Simulation summary

selenium disulfide (P-3m1) / r²SCAN / conduction-band density of states effective mass 0.18 m₀ / electron effective mass in the lightest direction 0.13 m₀ / largest principal value of the conduction-band effective mass tensor 0.44 m₀ / splitting between the lowest and next conduction bands at the conduction band minimum 0.64 eV / hole density-of-states effective mass 2.88 m₀ / mh* along the lightest direction 0.48 m₀
barium antimonate (P-31m) / r²SCAN / conduction-band density of states effective mass 0.45 m₀ / electron effective mass in the lightest direction 0.40 m₀ / largest principal value of the conduction-band effective mass tensor 0.61 m₀ / splitting between the lowest and next conduction bands at the conduction band minimum 2.82 eV / hole density-of-states effective mass 15.56 m₀ / mh* along the lightest direction 3.22 m₀
Li3CuS2 (Ibam) / r2SCAN+rVV10 / conduction-band density of states effective mass 0.50 m₀ / electron effective mass in the lightest direction 0.36 m₀ / largest principal value of the conduction-band effective mass tensor 0.40 m₀ / splitting between the lowest and next conduction bands at the conduction band minimum 1.06 eV / hole density-of-states effective mass 1.08 m₀ / mh* along the lightest direction 0.53 m₀
BiScBr6 (R-3) / r2SCAN+rVV10 / conduction-band density of states effective mass 1.70 m₀ / electron effective mass in the lightest direction 0.56 m₀ / largest principal value of the conduction-band effective mass tensor 0.89 m₀ / splitting between the lowest and next conduction bands at the conduction band minimum 0.37 eV / hole density-of-states effective mass 6.13 m₀ / mh* along the lightest direction 1.52 m₀
ordered Mg0.8Zn0.2O (I4/mmm) / r²SCAN / conduction-band density of states effective mass 0.39 m₀ / electron effective mass in the lightest direction 0.36 m₀ / largest principal value of the conduction-band effective mass tensor 0.48 m₀ / splitting between the lowest and next conduction bands at the conduction band minimum 2.77 eV / hole density-of-states effective mass 2.96 m₀ / mh* along the lightest direction 0.58 m₀
BaAg2S2 (P-3m1) / r²SCAN / conduction-band density of states effective mass 0.22 m₀ / electron effective mass in the lightest direction 0.22 m₀ / largest principal value of the conduction-band effective mass tensor 0.25 m₀ / splitting between the lowest and next conduction bands at the conduction band minimum 1.76 eV / hole density-of-states effective mass 1.60 m₀ / mh* along the lightest direction 0.74 m₀
TlCuHfSe3 (Cmcm) / r²SCAN / conduction-band density of states effective mass 1.21 m₀ / electron effective mass in the lightest direction 0.24 m₀ / largest principal value of the conduction-band effective mass tensor 4.35 m₀ / splitting between the lowest and next conduction bands at the conduction band minimum 0.14 eV / hole density-of-states effective mass 1.30 m₀ / mh* along the lightest direction 0.24 m₀
SrSn3S4 (R3m) / r2SCAN+rVV10 / conduction-band density of states effective mass 1.62 m₀ / electron effective mass in the lightest direction 0.62 m₀ / largest principal value of the conduction-band effective mass tensor 0.67 m₀ / splitting between the lowest and next conduction bands at the conduction band minimum 0.31 eV / hole density-of-states effective mass 0.52 m₀ / mh* along the lightest direction 0.30 m₀
Rb2Hg3Se4 (C222) / r2SCAN+rVV10 / conduction-band density of states effective mass 0.14 m₀ / electron effective mass in the lightest direction 0.10 m₀ / largest principal value of the conduction-band effective mass tensor 0.19 m₀ / splitting between the lowest and next conduction bands at the conduction band minimum 1.25 eV / hole density-of-states effective mass 0.88 m₀ / mh* along the lightest direction 0.16 m₀
zircon-type bismuth vanadate / r²SCAN / conduction-band density of states effective mass 6.37 m₀ / electron effective mass in the lightest direction 0.56 m₀ / largest principal value of the conduction-band effective mass tensor 5.88 m₀ / splitting between the lowest and next conduction bands at the conduction band minimum 0.82 eV / hole density-of-states effective mass 1.68 m₀ / mh* along the lightest direction 0.42 m₀
CsCd4As2I3 (P42/mmc) / r2SCAN+rVV10 / conduction-band density of states effective mass 0.15 m₀ / electron effective mass in the lightest direction 0.14 m₀ / largest principal value of the conduction-band effective mass tensor 0.21 m₀ / splitting between the lowest and next conduction bands at the conduction band minimum 0.33 eV / hole density-of-states effective mass 3.96 m₀ / mh* along the lightest direction 0.43 m₀
α-germanium selenide / r2SCAN+D4 / conduction-band density of states effective mass 0.14 m₀ / closest approach in energy of the next band to the lowest conduction band in the vicinity of the CBM 1.01 eV / electron effective mass in the lightest direction 0.05 m₀ / largest principal value of the conduction-band effective mass tensor 0.65 m₀ / splitting between the lowest and next conduction bands at the conduction band minimum 1.08 eV / hole density-of-states effective mass 0.32 m₀
NiSeO4 (Cmcm) / r2SCAN+rVV10 / conduction-band density of states effective mass 5.14 m₀ / electron effective mass in the lightest direction 1.52 m₀ / largest principal value of the conduction-band effective mass tensor 12.17 m₀ / splitting between the lowest and next conduction bands at the conduction band minimum 0.66 eV / hole density-of-states effective mass 4.65 m₀ / mh* along the lightest direction 2.99 m₀
CaSnN2 (R-3m) / r2SCAN+rVV10 / conduction-band density of states effective mass 0.21 m₀ / electron effective mass in the lightest direction 0.20 m₀ / largest principal value of the conduction-band effective mass tensor 0.23 m₀ / splitting between the lowest and next conduction bands at the conduction band minimum 2.30 eV / hole density-of-states effective mass 2.81 m₀ / mh* along the lightest direction 0.62 m₀
Sr2PbSe3 (I4/mmm) / r2SCAN+rVV10 / conduction-band density of states effective mass 0.93 m₀ / electron effective mass in the lightest direction 0.14 m₀ / largest principal value of the conduction-band effective mass tensor 10.16 m₀ / splitting between the lowest and next conduction bands at the conduction band minimum 1.00 eV / hole density-of-states effective mass 1.31 m₀ / mh* along the lightest direction 0.17 m₀
BiHgO2Br (P21/m) / r2SCAN+D4 / conduction-band density of states effective mass 0.90 m₀ / closest approach in energy of the next band to the lowest conduction band in the vicinity of the CBM 1.15 eV / electron effective mass in the lightest direction 0.47 m₀ / largest principal value of the conduction-band effective mass tensor 1.42 m₀ / splitting between the lowest and next conduction bands at the conduction band minimum 1.47 eV / hole density-of-states effective mass 2.23 m₀
cadmium metagermanate ilmenite / r²SCAN / conduction-band density of states effective mass 0.23 m₀ / electron effective mass in the lightest direction 0.22 m₀ / largest principal value of the conduction-band effective mass tensor 0.24 m₀ / splitting between the lowest and next conduction bands at the conduction band minimum 4.30 eV / hole density-of-states effective mass 11.23 m₀ / mh* along the lightest direction 2.33 m₀
AgHgGaSe3 (C2) / r2SCAN+rVV10 / conduction-band density of states effective mass 0.16 m₀ / electron effective mass in the lightest direction 0.14 m₀ / largest principal value of the conduction-band effective mass tensor 0.19 m₀ / splitting between the lowest and next conduction bands at the conduction band minimum 1.14 eV / hole density-of-states effective mass 1.81 m₀ / mh* along the lightest direction 0.81 m₀
Tl3IBr2 (Cmcm) / r2SCAN+rVV10 / conduction-band density of states effective mass 0.72 m₀ / electron effective mass in the lightest direction 0.31 m₀ / largest principal value of the conduction-band effective mass tensor 0.37 m₀ / splitting between the lowest and next conduction bands at the conduction band minimum 0.50 eV / hole density-of-states effective mass 1.32 m₀ / mh* along the lightest direction 0.34 m₀
Tl2PtSiS4 (I4/mcm) / r2SCAN+rVV10 / conduction-band density of states effective mass 0.854 m₀ / electron effective mass in the lightest direction 0.151 m₀ / largest principal value of the conduction-band effective mass tensor 1.356 m₀ / splitting between the lowest and next conduction bands at the conduction band minimum 0.77 eV / hole density-of-states effective mass 0.52 m₀ / mh* along the lightest direction 0.427 m₀
rock-salt magnesium sulfide / r2SCAN+rVV10 / conduction-band density of states effective mass 0.77 m₀ / electron effective mass in the lightest direction 0.36 m₀ / largest principal value of the conduction-band effective mass tensor 0.36 m₀ / splitting between the lowest and next conduction bands at the conduction band minimum 1.39 eV / hole density-of-states effective mass 3.57 m₀ / mh* along the lightest direction 1.00 m₀
wulfenite (lead molybdate) / r²SCAN / conduction-band density of states effective mass 4.66 m₀ / electron effective mass in the lightest direction 0.80 m₀ / largest principal value of the conduction-band effective mass tensor 18.16 m₀ / splitting between the lowest and next conduction bands at the conduction band minimum 0.63 eV / hole density-of-states effective mass 4.59 m₀ / mh* along the lightest direction 1.22 m₀
cesium calcium iodide (I4/mcm) / r2SCAN+rVV10 / conduction-band density of states effective mass 1.90 m₀ / electron effective mass in the lightest direction 0.60 m₀ / largest principal value of the conduction-band effective mass tensor 1.07 m₀ / splitting between the lowest and next conduction bands at the conduction band minimum 0.00 eV / hole density-of-states effective mass 5.77 m₀ / mh* along the lightest direction 1.05 m₀
NaMn2SbSe (I4mm) / r2SCAN+rVV10 / conduction-band density of states effective mass 1.81 m₀ / electron effective mass in the lightest direction 1.02 m₀ / largest principal value of the conduction-band effective mass tensor 1.64 m₀ / splitting between the lowest and next conduction bands at the conduction band minimum 0.28 eV / hole density-of-states effective mass 1.62 m₀ / mh* along the lightest direction 0.27 m₀